Computed values

rock-salt BaO [Fm-3m]
functional: r2SCAN
density ρ: 5.98 g/cc
energy above the lowest-energy combination of other phases: -511 meV/atom
cohesive energy: 5.20 eV atom⁻¹
measured: density = 5.992 g/cm³, cohesive energy = 984 kJ/mol (heats of formation)